diffusion of the Cu vacancy along the (101)[010] symmetric tilt grain boundary in θ-CuAl2 was studied in r²SCAN (remark: not checked against measurements; a lower structure of the clean boundary exists), where its E_segr vs the same defect in bulk CuAl2 (<0 = bound) equals -0.08 eV.